## the reaction SiH4* → SiH3* + H* on Ru(0001) precovered with 11.8 Si per nm², 1.02 nm² cell
harmonic transition-state theory on RPBE//rev-vdW-DF2 results
remark: an adsorbed state may be short-lived; the layer has a lower arrangement that the search missed; the reactant is unbound in this method, so this means little
log10 of the forward rate coefficient in s⁻¹ at 200 °C: 9.0
log10 of the forward rate coefficient in s⁻¹ at 300 °C: 9.4
log10 of the forward rate coefficient in s⁻¹ at 400 °C: 9.7

## H-transfer step from adsorbed HCOO to the Mo(321) surface, HCOO* → CO2* + H*
harmonic transition-state theory on r²SCAN+rVV10//rev-vdW-DF2 results
remark: the same calculation in rev-vdW-DF2 missed its lab check on barriers
log10 of the forward rate coefficient in s⁻¹ at 200 °C: 6.5
log10 of the forward rate coefficient in s⁻¹ at 300 °C: 7.6
log10 of the forward rate coefficient in s⁻¹ at 400 °C: 8.3
log10 of the reverse reaction rate per site in s⁻¹ at unit coverages and 300 °C: 2.1

## H-transfer step from adsorbed CH2CHCHCHO to the Rh(211) surface, CH2CHCHCHO* → CH2CHCHCO* + H*
harmonic transition-state theory on RPBE//rev-vdW-DF2 results
log10 of the forward rate coefficient in s⁻¹ at 200 °C: 1.4
log10 of the forward rate coefficient in s⁻¹ at 300 °C: 3.3
log10 of the forward rate coefficient in s⁻¹ at 400 °C: 4.7
log10 of the reverse reaction rate per site in s⁻¹ at unit coverages and 300 °C: 6.4

## surface decomposition of Ir(CH2CCH2)* to Ir* + CH2CCH2* over Ir(111)
harmonic transition-state theory on rev-vdW-DF2 results
remark: this method missed its lab check on barriers
log10 of the forward rate coefficient in s⁻¹ at 200 °C: 6.7
log10 of the forward rate coefficient in s⁻¹ at 300 °C: 7.7
log10 of the forward rate coefficient in s⁻¹ at 400 °C: 8.5
log10 of the reverse reaction rate per site in s⁻¹ at unit coverages and 300 °C: 9.1

## Al(CH3)2(ads) + TiCl4(ads) → Al(CH3)2Cl(ads) + TiCl3(ads) on Al-terminated γ-TiAl(110)
harmonic transition-state theory on rev-vdW-DF2 results
remark: this method missed its lab check on barriers; only an estimate, as no saddle converged
log10 of the forward reaction rate per site in s⁻¹ at unit coverages and 200 °C: 8.0
log10 of the forward reaction rate per site in s⁻¹ at unit coverages and 300 °C: 8.7
log10 of the forward reaction rate per site in s⁻¹ at unit coverages and 400 °C: 9.2
log10 of the reverse reaction rate per site in s⁻¹ at unit coverages and 300 °C: 9.7

## reaction H2* + Br* → HBr* + H* on Si-terminated hexagonal MoSi2(10-11)
harmonic transition-state theory on r²SCAN+rVV10//rev-vdW-DF2 results
remark: the same calculation in rev-vdW-DF2 missed its lab check on barriers; the surface itself rearranges; DFT didn't follow the whole path
log10 of the forward reaction rate per site in s⁻¹ at unit coverages and 200 °C: -2.7
log10 of the forward reaction rate per site in s⁻¹ at unit coverages and 300 °C: -0.6
log10 of the forward reaction rate per site in s⁻¹ at unit coverages and 400 °C: 1.0

## CH3F* dissociation to CH3* + F* over ε-TaN(10-11) with N termination
harmonic transition-state theory on r²SCAN+rVV10//rev-vdW-DF2 results
remark: the same calculation in rev-vdW-DF2 missed its lab check on barriers; a structure isn't fully relaxed
log10 of the forward rate coefficient in s⁻¹ at 200 °C: 10.3
log10 of the forward rate coefficient in s⁻¹ at 300 °C: 10.9
log10 of the forward rate coefficient in s⁻¹ at 400 °C: 11.3
log10 of the reverse reaction rate per site in s⁻¹ at unit coverages and 300 °C: -17.6
common logarithm of the reaction probability per molecule striking the surface from the gas at 300 °C: 0.0

## reaction CuCl* + SiH3* → Cu* + SiH3Cl* on Cu(111)
harmonic transition-state theory on r²SCAN+rVV10//rev-vdW-DF2 results
remark: the same calculation in rev-vdW-DF2 missed its lab check on barriers; the saddle is only one stage's, and another may be higher; DFT didn't follow the whole path
log10 of the forward reaction rate per site in s⁻¹ at unit coverages and 200 °C: 4.7
log10 of the forward reaction rate per site in s⁻¹ at unit coverages and 300 °C: 5.9
log10 of the forward reaction rate per site in s⁻¹ at unit coverages and 400 °C: 6.8
log10 of the reverse reaction rate per site in s⁻¹ at unit coverages and 300 °C: 12.1